compound	symmetry	case	method	remark	result
LaMo11Ir4	No. 1	intermediate pair	HSE12s	doubtful: the cells may differ in a second way, such as a distortion that only some of them made, so their differences needn't come from the stated change	density of states N(E) averaged over approximately E_F ± 0.4 eV 0.777 states/eV per atom
Hf4RhAu	No. 123	-	HSE	-	density of states N(E) averaged over approximately E_F ± 0.4 eV 0.421 states/eV per atom
Ba4MgAg2	No. 194	V_Ba^{0} (6-fold site), simulation box of 42 atoms	SOGGA	-	density of states N(E) averaged over approximately E_F ± 0.4 eV 1.028 states/eV per atom
ThSi2-type YSi2	I41/amd	V substituting for Y, 1 in 10	r²SCAN	-	density of states N(E) averaged over approximately E_F ± 0.4 eV 0.441 states/eV per atom; net spin magnetisation per cell 0.044 μ_B; maximum site-projected spin moment 0.027 μ_B
Y3SnTe2	No. 12	Bi_Y (site 2 of 2), 1 in every 15 substituted	r²SCAN	-	density of states N(E) averaged over approximately E_F ± 0.4 eV 0.330 states/eV per atom
Sc3AsSe2	No. 12	-	BEEF-vdW	-	density of states N(E) averaged over approximately E_F ± 0.4 eV 0.541 states/eV per atom
Hf7TiC8	No. 12	Nb_Hf (site 4 of 4), 1 in every 14 substituted	HSE	-	density of states N(E) averaged over approximately E_F ± 0.4 eV 0.110 states/eV per atom
W4C3Si	No. 194	-	r²SCAN	-	density of states N(E) averaged over approximately E_F ± 0.4 eV 0.551 states/eV per atom